Compound; Symmetry; Theory; VRH shear modulus G [GPa]; Young's modulus (Voigt–Reuss–Hill average) [GPa]; C11 [GPa]; C12 [GPa]; C13 [GPa]; C33 [GPa]
Au2In2SnBi; R3m; PET-OMat-S (machine-learned potential); 8.59; 24.56; 69.74; 53.86; 49.90; 73.05